Simulation summary

Task: estimate the binary-encounter-Bethe (BEB) theory on Hartree-Fock orbitals with an ωB97M-V threshold result for gaseous SiO(OH) (name: hydroxooxosilicon) (remark: this method missed its lab check).
Answer: peak total electron-impact ionization cross section 5.79 Å²

Task: estimate the binary-encounter-Bethe (BEB) theory on G0W0 levels//ωB97X-D3(BJ) result for gaseous MoCl5(py) (name: pentachloro(pyridine)molybdenum) (remark: not checked against measurements).
Answer: peak total electron-impact ionization cross section 36.1 Å² and electron energy at the peak of the ionization cross section 70 eV

Task: estimate the binary-encounter-Bethe (BEB) theory on G0W0 levels//ωB97X-D3(BJ) result for gaseous WCp2H (name: bis(cyclopentadienyl)hydridotungsten) (remark: not checked against measurements).
Answer: peak total electron-impact ionization cross section 32.8 Å² and electron energy at the peak of the ionization cross section 66 eV

Task: estimate the binary-encounter-Bethe (BEB) theory on Hartree-Fock orbitals with an ωB97M-V threshold result for gaseous ZnEt(OMe) (name: ethyl(methoxo)zinc) (remark: this method missed its lab check).
Answer: peak total electron-impact ionization cross section 12.8 Å²

Task: estimate the binary-encounter-Bethe (BEB) theory on G0W0 levels//ωB97X-D3(BJ) result for gaseous BCl(NH3) (name: amminechloroboron) (remark: this method missed its lab check).
Answer: peak total electron-impact ionization cross section 9.59 Å²

Q: What does binary-encounter-Bethe (BEB) theory on G0W0 levels//ωB97X-D3(BJ) give for gaseous AsCl2(NCO) (name: dichloro(isocyanato)arsine) (remark: this method missed its lab check)?
A: The peak total electron-impact ionization cross section is 14.5 Å².

Q: What does binary-encounter-Bethe (BEB) theory on G0W0 levels//ωB97X-D3(BJ) give for gaseous TiCl2(OH)2 (name: dichlorodihydroxotitanium) (remark: not checked against measurements)?
A: The peak total electron-impact ionization cross section is 14.3 Å² and the electron energy at the peak of the ionization cross section is 78 eV.

Q: What does binary-encounter-Bethe (BEB) theory on G0W0 levels//ωB97X-D3(BJ) give for gaseous InHI2 (name: hydridodiiodoindium) (remark: this method missed its lab check)?
A: The peak total electron-impact ionization cross section is 15.6 Å².

Task: estimate the binary-encounter-Bethe (BEB) theory on G0W0 levels//ωB97X-D3(BJ) result for gaseous GaO2 (name: gallium dioxide) (remark: this method missed its lab check).
Answer: peak total electron-impact ionization cross section 6.29 Å²

Task: estimate the binary-encounter-Bethe (BEB) theory on G0W0 levels//ωB97X-D3(BJ) result for gaseous BMe2(OCH2CF3) (name: dimethyl(2,2,2-trifluoroethoxy)borane) (remark: this method missed its lab check).
Answer: peak total electron-impact ionization cross section 16.7 Å²

Task: estimate the binary-encounter-Bethe (BEB) theory on G0W0 levels//ωB97X-D3(BJ) result for gaseous TiCl4(OH2) (name: aquatetrachlorotitanium) (remark: not checked against measurements).
Answer: peak total electron-impact ionization cross section 19.6 Å² and electron energy at the peak of the ionization cross section 72 eV

Task: estimate the binary-encounter-Bethe (BEB) theory on Hartree-Fock orbitals with an ωB97M-V threshold result for gaseous Co(C2Me2)(CO)2(NO) (name: (2-butyne)dicarbonyl(nitrosyl)cobalt) (remark: not checked against measurements; its ionization threshold is unsure; spin-contaminated).
Answer: peak total electron-impact ionization cross section 19.4 Å² and electron energy at the peak of the ionization cross section 96 eV

Q: What does binary-encounter-Bethe (BEB) theory on G0W0 levels//ωB97X-D3(BJ) give for gaseous Ru(NH2)(hfac)(CO)2 (name: amidodicarbonyl(hexafluoroacetylacetonato)ruthenium) (remark: not checked against measurements)?
A: The peak total electron-impact ionization cross section is 32.1 Å² and the electron energy at the peak of the ionization cross section is 98 eV.

Q: What does binary-encounter-Bethe (BEB) theory on Hartree-Fock orbitals with an ωB97M-V threshold give for gaseous AlMe2(CF3) (name: dimethyl(trifluoromethyl)aluminium) (remark: this method missed its lab check)?
A: The peak total electron-impact ionization cross section is 12.5 Å².

Task: estimate the binary-encounter-Bethe (BEB) theory on Hartree-Fock orbitals with an ωB97M-V threshold result for gaseous SnCl2I2 (name: dichlorodiiodotin) (remark: this method missed its lab check).
Answer: peak total electron-impact ionization cross section 18.8 Å²

Q: What does binary-encounter-Bethe (BEB) theory on G0W0 levels//ωB97X-D3(BJ) give for gaseous NbF4(NHtBu) (name: (tert-butylamido)tetrafluoroniobium) (remark: not checked against measurements)?
A: The peak total electron-impact ionization cross section is 21.6 Å² and the electron energy at the peak of the ionization cross section is 91 eV.